Simulation summary

Calculations on Mn2NiAl [I-4m2] with r2SCAN+SOC yield a magnetocrystalline anisotropy energy per unit volume of 0.52 MJ/m³ and an E_MAE of 0.082 meV per magnetic atom.

Calculations on RbTl2VI6 [R3] with r2SCAN+SOC yield a magnetocrystalline anisotropy energy per unit volume of -0.17 MJ/m³ and an E_MAE of -0.44 meV per magnetic atom.

With r2SCAN+SOC, we obtain for Hf2MoCo3 [P63/mmc] a magnetocrystalline anisotropy energy per unit volume of 0.35 MJ/m³ and an E_MAE of 0.065 meV per magnetic atom.

With r2SCAN+SOC, we obtain for Ti2MnCoIr2Ga2 [P-4m2] a magnetocrystalline anisotropy energy per unit volume of -1.69 MJ/m³ and an E_MAE of -0.59 meV per magnetic atom.

Calculations on Ni12CuSn3 [P4/mmm] with r2SCAN+SOC yield a magnetocrystalline anisotropy energy per unit volume of 0.054 MJ/m³ and an E_MAE of 0.013 meV per magnetic atom.

Calculations on RbFeS2 [C2/c] with r2SCAN+SOC yield a magnetocrystalline anisotropy energy per unit volume of 0.025 MJ/m³ and an E_MAE of 0.016 meV per magnetic atom.

With r2SCAN+SOC, we obtain for Ba3MgRu2O9 [P63/mmc] a magnetocrystalline anisotropy energy per unit volume of 0.14 MJ/m³ and an E_MAE of 0.092 meV per magnetic atom.

Calculations on Zr4FePt [P4/mcc] with r2SCAN+SOC yield a magnetocrystalline anisotropy energy per unit volume of -0.34 MJ/m³ and an E_MAE of -0.25 meV per magnetic atom.

With r2SCAN+SOC, we obtain for FeGe2 [C2/m] a magnetocrystalline anisotropy energy per unit volume of 0.023 MJ/m³ and an E_MAE of 0.0064 meV per magnetic atom.

Calculations on Co3RuS8 [R-3] with r2SCAN+SOC yield a magnetocrystalline anisotropy energy per unit volume of 0.020 MJ/m³ and an E_MAE of 0.0070 meV per magnetic atom.

Calculations on YCo3Zn2 [P6/mmm] with r2SCAN+SOC yield a magnetocrystalline anisotropy energy per unit volume of 0.33 MJ/m³, an E_MAE of 0.060 meV per magnetic atom, an anisotropy field of 1.5 T, a magnetic hardness parameter of 1.17 and a theoretical maximum energy product of 59 kJ/m³.

With r2SCAN+SOC, we obtain for Pd15PtCu4 [P4/mmm] a magnetocrystalline anisotropy energy per unit volume of -0.44 MJ/m³ and an E_MAE of -0.11 meV per magnetic atom.